Computed values

formula & system & theory & remark & initial-state contribution to the Ga 1s binding energy shift from the average over Ga atoms in the defect-free film [eV] & initial-state Ga 1s core-level shift (CLS) from the same atom's binding energy in the pristine structure [eV] \\
\hline
amorphous InGaZnO4 of low density (4.75 g/cm³) & Ga atom (bonded to 4 O; 3.57 Å from the defect) at interstitial H (charge +1; as a hydroxyl; nearest metals Zn at 2.6 Å, In at 2.6 Å, In at 2.7 Å, Ga at 3.3 Å and Ga at 3.6 Å) & r2SCAN meta-GGA & not checked against measurements; a learned potential made the glass; includes a lasting rearrangement of the glass; without the cell's charged background, about 0.2 eV higher per unit of positive charge; with the core hole its sign may differ & -0.17 & 0.09 \\